Computed values

Task: estimate the PBEsol result for Mn diffusion along the coincidence-site-lattice interface between Cu(111) and Mo(110) (surface cell ratio 10:8, misorientation 5.3°, Mo strain ε1 = 0.3%, ε2 = -1.7%) (remark: the same calculation in r2SCAN missed its lab check; an idealized interface).
Answer: Em of the substitutional Mn–Cu vacancy pair along [-101] 0.83 eV and Em of the substitutional Mn–Cu vacancy pair along [1-21] 0.83 eV